Simulation summary

Within DFT-r2SCAN, the (010) surface of Sc3Ni2Si3 in Cmcm (no spin) is found to have a surface formation energy of 1.31 J/m2.
orthorhombic CuSbS(101) in Pnma was studied in r2SCAN+rVV10, where its surface formation energy equals 0.54 J/m2.
cubic Th2C(111) in Fd-3m was studied in DFT-r2SCAN, where its surface formation energy equals 1.00 J/m2.
Within DFT-r2SCAN, monoclinic Ni4Co3Hf2(001) in C2/m is found to have a surface formation energy of 2.29 J/m2.
Within r2SCAN+rVV10, cubic In4As3P(331) in P-43m (remark: may be polar) is found to have a surface formation energy of 0.89 J/m2.
Within DFT-r2SCAN, monoclinic HgCu2SiTe2Se2(001) in C2 is found to have a surface formation energy of 0.35 J/m2.
Within r2SCAN+rVV10, rhombohedral ZnPbO3(10-17) in R-3 is found to have a surface formation energy of 0.97 J/m2.
rhombohedral AlGaO2(0001) in R-3m was studied in DFT-r2SCAN (remark: may be polar), where its surface formation energy equals 1.87 J/m2.
tetragonal SnBe2GeP4(121) in I-4 was studied in DFT-r2SCAN, where its surface formation energy equals 1.11 J/m2.
Within DFT-r2SCAN, the (311) surface of C15 HfW2 in Fd-3m is found to have a surface formation energy of 3.23 J/m2.
tetragonal Al3Ti2Li(001) in P4/mmm was studied in DFT-r2SCAN, where its surface formation energy equals 0.93 J/m2.
ilmenite-type SnCaO3(0001) was studied in DFT-r2SCAN, where its surface formation energy equals 0.93 J/m2.
Within DFT-r2SCAN, tetragonal BeCaSi2N4(101) in I-4 (remark: may be polar) is found to have a surface formation energy of 0.93 J/m2.
Within DFT-r2SCAN, tetragonal SnAlCuS4(110) in P4_122 is found to have a surface formation energy of 0.51 J/m2.
orthorhombic Cu2Ni4Sr3P6(011) in Immm (without spin polarization) was studied in DFT-r2SCAN, where its surface formation energy equals 0.65 J/m2.
The (111) surface of Fe8AuSe15 in P1 was studied in DFT-r2SCAN, where its surface formation energy equals 0.37 J/m2.
tetragonal Cu3Ti2(001) in P4/nmm was studied in DFT-r2SCAN, where its surface formation energy equals 2.21 J/m2.
Within r2SCAN+rVV10, the (10-10) surface of Cs4CaI6 in R-3c is found to have a surface formation energy of 0.24 J/m2.
WC-type ZrSe(11-20) in P-6m2 was studied in DFT-r2SCAN, where its surface formation energy equals 1.54 J/m2.
Within DFT-r2SCAN, tetragonal CdAg2GeTe4(102) in I-4 is found to have a surface formation energy of 0.32 J/m2.
Within r2SCAN+U+rVV10, rutile MoO2(301) in P4_2/mnm is found to have a surface formation energy of 1.77 J/m2.
Within r2SCAN+rVV10, tetragonal ScCuBa2O4(101) in P4/mmm (remark: may be polar) is found to have a surface formation energy of 1.12 J/m2.
Within DFT-r2SCAN, rhombohedral Sc5SbTe4(01-12) in R-3m is found to have a surface formation energy of 0.66 J/m2.
Within DFT-r2SCAN, hexagonal Pt2LaLi3(10-11) in P6/mmm is found to have a surface formation energy of 0.87 J/m2.
Within DFT-r2SCAN, tetragonal Ga2Ag6Ca(102) in P4/mmm is found to have a surface formation energy of 0.96 J/m2.
The (100) surface of TiTe3 in P21/m was studied in rev-vdW-DF2, where its surface formation energy equals 0.29 J/m2.
triclinic ScAg8La7O16(1-12) in P-1 was studied in DFT-r2SCAN, where its surface formation energy equals 0.56 J/m2.
tetragonal SnCd2Pm(112) in P4/mmm was studied in DFT-r2SCAN, where its surface formation energy equals 0.88 J/m2.
The (101) surface of CaMg8Hg7Zn16S32 in P-42m was studied in DFT-r2SCAN, where its surface formation energy equals 0.48 J/m2.
tetragonal CdPd4Si2(221) in P4_2/mnm was studied in DFT-r2SCAN, where its surface formation energy equals 1.29 J/m2.
Within r2SCAN+rVV10, tetragonal Sn3AgK(116) in I4mm is found to have a surface formation energy of 0.61 J/m2.
Within r2SCAN+rVV10, trigonal Be4MgTe5(11-20) in P3m1 is found to have a surface formation energy of 0.40 J/m2.